Simulation summary

With GGA-PBEsol, we obtain for PbMg4SeTe4 (#139) an atomic volume of 26.3 Å³/atom.

Calculations on Ga2PSb (C2/m) with BEEF-vdW yield an atomic volume of 21.2 Å³/atom.